1. (NS$_2$)(AsF$_6$) in C2/m: rev-vdW-DF2 ρ 2.78 g/cm^3, E$_{hull}$ (compound itself excluded from the hull) 65 meV per atom [experiment: density = 2.66 g/cm³ (monoclinic, single crystal, 293 K, X-ray density, X-ray diffraction)]
2. spinel CdIn$_2$O$_4$: r2SCAN+rVV10 ρ 6.99 g/cm^3, E$_{hull}$ (compound itself excluded from the hull) -7 meV per atom, atomization energy per atom 4.32 eV per atom [experiment: density = 6.92 g/cm³ (spinel, powder)]
3. RuOs in P-6m2: r²SCAN ρ 17.59 g/cm^3, E$_{hull}$ (compound itself excluded from the hull) 3 meV per atom, atomization energy per atom 7.22 eV per atom, DOS at the Fermi level 0.67 per eV per atom
4. Na$_2$SnSe$_3$ in P2$_1$/c: r2SCAN+rVV10 ρ 4.07 g/cm^3, E$_{hull}$ (compound itself excluded from the hull) 28 meV per atom, atomization energy per atom 3.23 eV per atom [experiment: Na2SnSe3 (monoclinic): density = 3.92 g/cm³ (experimental density)]
5. Nb$_2$RuB$_2$ in P4/mnc: r²SCAN ρ 8.64 g/cm^3, E$_{hull}$ (compound itself excluded from the hull) 33 meV per atom, atomization energy per atom 7.00 eV per atom, DOS at the Fermi level 0.54 per eV per atom
6. 1T-TiS$_2$: r2SCAN+rVV10 ρ 3.21 g/cm^3, E$_{hull}$ (compound itself excluded from the hull) -28 meV per atom, atomization energy per atom 5.20 eV per atom [experiment: density = 3.22 g/cm³ (approximate), cohesive energy = 326.2 kcal/mol (CdI2 type)]
7. RbGaSe$_2$ in C2/c: r2SCAN+rVV10 ρ 4.21 g/cm^3, E$_{hull}$ (compound itself excluded from the hull) 43 meV per atom, atomization energy per atom 3.42 eV per atom
8. epsilon-Ti2N in P42/mnm: r²SCAN ρ 4.95 g/cm^3, E$_{hull}$ (compound itself excluded from the hull) -49 meV per atom, atomization energy per atom 6.18 eV per atom, DOS at the Fermi level 0.45 per eV per atom [experiment: density = 4.91 g/cm³ (X-ray density)]
9. Er$_4$GeTe$_3$ in Cmmm: r2SCAN+rVV10 ρ 8.61 g/cm^3, E$_{hull}$ (compound itself excluded from the hull) 6 meV per atom, DOS at the Fermi level 0.34 per eV per atom
10. CsAu$_2$Bi$_2$ in I4/mmm: r2SCAN+rVV10 ρ 10.25 g/cm^3, E$_{hull}$ (compound itself excluded from the hull) 73 meV per atom, atomization energy per atom 2.85 eV per atom, DOS at the Fermi level 0.41 per eV per atom
11. Pr$_2$Ti$_2$O$_5$S$_2$ in I4/mmm: r²SCAN ρ 4.96 g/cm^3, E$_{hull}$ (compound itself excluded from the hull) -17 meV per atom
12. Sc$_2$Zr$_2$N$_3$ in C2/m: r²SCAN ρ 5.51 g/cm^3, E$_{hull}$ (compound itself excluded from the hull) 77 meV per atom, atomization energy per atom 6.60 eV per atom, DOS at the Fermi level 0.33 per eV per atom
13. YMg$_2$Au$_3$ in P-3m1: r²SCAN ρ 10.24 g/cm^3, E$_{hull}$ (compound itself excluded from the hull) 18 meV per atom, atomization energy per atom 3.69 eV per atom, DOS at the Fermi level 0.41 per eV per atom
14. CuAl$_3$P$_2$Se$_2$ in P-4m2: r²SCAN ρ 3.60 g/cm^3, E$_{hull}$ (compound itself excluded from the hull) 6 meV per atom, atomization energy per atom 4.06 eV per atom
15. Bi$_{24}$RhSb$_7$S$_{48}$ in P1: r2SCAN+rVV10 ρ 6.01 g/cm^3, E$_{hull}$ (compound itself excluded from the hull) 52 meV per atom, atomization energy per atom 3.31 eV per atom
16. Mo$_3$CoB$_3$ in Cmcm: r²SCAN ρ 8.84 g/cm^3, E$_{hull}$ (compound itself excluded from the hull) -5 meV per atom, atomization energy per atom 6.23 eV per atom, DOS at the Fermi level 0.46 per eV per atom
17. Sr$_2$Au$_2$Bi in Cmmm: r2SCAN+rVV10 ρ 9.27 g/cm^3, E$_{hull}$ (compound itself excluded from the hull) 11 meV per atom, atomization energy per atom 3.68 eV per atom, DOS at the Fermi level 0.27 per eV per atom
18. Ba$_4$Zr$_3$O$_{10}$ in I4/mmm: r²SCAN ρ 6.10 g/cm^3, E$_{hull}$ (compound itself excluded from the hull) 0 meV per atom, atomization energy per atom 6.65 eV per atom
19. ilmenite CdTiO$_3$ in R-3: r²SCAN ρ 5.86 g/cm^3, E$_{hull}$ (compound itself excluded from the hull) -27 meV per atom, atomization energy per atom 5.39 eV per atom [experiment: density = 5.8 g/cm³ (ilmenite)]
20. Li$_3$BiBr$_6$ in C2: r²SCAN ρ 4.32 g/cm^3, E$_{hull}$ (compound itself excluded from the hull) 10 meV per atom, atomization energy per atom 2.87 eV per atom
21. Nb$_3$Ga in P4$_2$/n: GGA-PBEsol ρ 8.43 g/cm^3, E$_{hull}$ (compound itself excluded from the hull) 93 meV per atom, DOS at the Fermi level 0.90 per eV per atom
22. Ba7Sb3O2 in I4/mmm: r²SCAN ρ 5.44 g/cm^3, E$_{hull}$ (compound itself excluded from the hull) 29 meV per atom, atomization energy per atom 4.07 eV per atom, DOS at the Fermi level 0.39 per eV per atom
23. ordered Hg$_{0.25}$Cd$_{0.75}$ in P6$_3$/mmc: r²SCAN ρ 9.99 g/cm^3, E$_{hull}$ (compound itself excluded from the hull) 7 meV per atom, atomization energy per atom 0.91 eV per atom, DOS at the Fermi level 0.28 per eV per atom
24. Y$_8$V$_7$SiO$_{32}$ in I-4: B3LYP ρ 4.63 g/cm^3, E$_{hull}$ (compound itself excluded from the hull) 89 meV per atom